{"formula": "CH2 on O-precovered Ru(0001) (quarter monolayer, hcp hollows, 2×2 periodicity)", "case": "coverage 0.99 × 10¹⁴ cm⁻², molecular state", "xc": "vdW-DF2", "d_min(C_ads-Ru_surf) [Å]": 2.09}